DFT-r2SCAN predicts that In2AlAs2Sb (Cm) has a volume of 28.5 Å³ per atom.
DFT-PBEsol predicts that BaCa<sub>2</sub>Zn<sub>2</sub>Ga<sub>2</sub> (R-3m, rhombohedral) has a volume of 26.0 Å³ per atom.
BEEF-vdW gives La3ZnCd2Ga9 (F222) a volume of 21.8 Å³ per atom.
PET-MAD-S 1.6 (machine-learned potential) predicts that NbGaF<sub>6</sub> (Fm-3m, cubic) has a volume of 23.9 Å³ per atom.
PET-MAD-S 1.6 (machine-learned potential) predicts that Rb2InBiBr6 (R3) has a volume of 39.7 Å³ per atom.
DFT-r2SCAN gives Rb2PbSn2Se4 (C2/m) a volume of 32.9 Å³ per atom.
SevenNet-0 (machine-learned potential) predicts that Bi<sub>3</sub>Sb<sub>2</sub>Te<sub>2</sub> (C2/m, monoclinic) has a volume of 36.3 Å³ per atom.
DFT-PBEsol gives ordered Mg<sub>0.5</sub>Cd<sub>0.25</sub>Zn<sub>0.25</sub>Se (P3m1, trigonal) a volume of 25.7 Å³ per atom.
PET-MAD-S 1.6 (machine-learned potential) predicts that RaMgSbH (P3m1, trigonal) has a volume of 28.0 Å³ per atom.
DFT-PBEsol predicts that LaCuAlSi<sub>2</sub> (I-4m2, tetragonal) has a volume of 17.7 Å³ per atom.
DFT-r2SCAN predicts that MnVCrWO<sub>8</sub> (Cmm2, orthorhombic) has a volume of 10.4 Å³ per atom.
PET-OMAD-S (machine-learned potential) predicts that Pt2PdIn4 (R-3m) has a volume of 20.8 Å³ per atom.
r²SCAN+D3(BJ) predicts that ordered In<sub>0.75</sub>Ga<sub>0.25</sub>Te<sub>0.25</sub>Se<sub>0.75</sub> (Pm, monoclinic) has a volume of 29.9 Å³ per atom.
DFT-r2SCAN predicts that Fe<sub>2</sub>Rh<sub>6</sub>B (Fm-3m, cubic) has a volume of 13.1 Å³ per atom.
optPBE-vdW predicts that Li<sub>2</sub>IrBr<sub>5</sub>Cl (P1, triclinic) has a volume of 24.8 Å³ per atom.
MACE-MPA-0 (machine-learned potential) predicts that Ni<sub>3</sub>AgSn<sub>2</sub>Sb (Cm, monoclinic) has a volume of 17.8 Å³ per atom.